Computed values

compound & symmetry & system & theory & remark & highest-frequency Γ mode without LO–TO splitting [cm-1] \\
\hline
tetragonal MgZnPb$_2$As$_4$ & No. 82 & - & vdW-DF2 & without LO-TO splitting & 266 \\
trigonal Zn$_8$SeTe$_7$ & No. 156 & - & PBEsol & without LO-TO splitting & 222 \\
tetragonal K$_2$GaH$_5$ & No. 123 & in the unit cell of K$_2$AlH$_5$ & HSE06 & without LO-TO splitting & 1468 \\
orthorhombic Au$_6$LiAg & No. 65 & uniaxial [010] strain of -0.75% & PBEsol & without LO-TO splitting & 295 \\